{"compound": "orthorhombic Ga4Pt2ScCa", "space_group": "Amm2, No. 38", "method": "DFT-r2SCAN", "N(EF) [per eV per atom]": 0.42}
{"compound": "Sc3IrGa3Ge2", "space_group": "P-62m", "method": "DFT-r2SCAN", "N(EF) [per eV per atom]": 0.24}
{"compound": "orthorhombic Sn3NiY", "space_group": "Pbcm, No. 57", "method": "DFT-r2SCAN", "N(EF) [per eV per atom]": 0.46}
{"compound": "monoclinic Mo2Nb6Ti", "space_group": "C2/m, No. 12", "method": "DFT-r2SCAN", "N(EF) [per eV per atom]": 1.13}
{"compound": "orthorhombic TiCuS3", "space_group": "Pnma, No. 62", "method": "DFT-r2SCAN", "N(EF) [per eV per atom]": 0.54}
{"compound": "cubic ZnCo2Ta", "space_group": "Fm-3m, No. 225", "method": "DFT-r2SCAN", "N(EF) [per eV per atom]": 0.27}
{"compound": "tetragonal W4Nb5", "space_group": "I4/mmm, No. 139", "method": "DFT-r2SCAN", "N(EF) [per eV per atom]": 0.70}
{"compound": "tetragonal Mn2CaGe2", "space_group": "I4/mmm, No. 139", "method": "DFT-r2SCAN", "N(EF) [per eV per atom]": 0.25}
{"compound": "orthorhombic BiPtLa3", "space_group": "Cmcm, No. 63", "method": "r²SCAN+rVV10", "N(EF) [per eV per atom]": 0.89}
{"compound": "orthorhombic RuTa11", "space_group": "Immm, No. 71", "method": "DFT-r2SCAN", "N(EF) [per eV per atom]": 0.98}
{"compound": "ScRhCuZn", "space_group": "F-43m", "method": "DFT-r2SCAN", "N(EF) [per eV per atom]": 0.57}
{"compound": "orthorhombic Sn4InSe5", "space_group": "Immm, No. 71", "method": "r²SCAN+rVV10", "N(EF) [per eV per atom]": 0.17}
{"compound": "AcURu2", "space_group": "R-3m", "method": "DFT-r2SCAN", "N(EF) [per eV per atom]": 0.64}
{"compound": "hexagonal In3AuY8", "space_group": "P63mc, No. 186", "method": "DFT-r2SCAN", "N(EF) [per eV per atom]": 0.76}
{"compound": "rhombohedral Ni8ZrMg3", "space_group": "R3m, No. 160", "method": "DFT-r2SCAN", "N(EF) [per eV per atom]": 0.73}
{"compound": "orthorhombic PtSc2Y", "space_group": "Immm, No. 71", "method": "DFT-r2SCAN", "N(EF) [per eV per atom]": 1.07}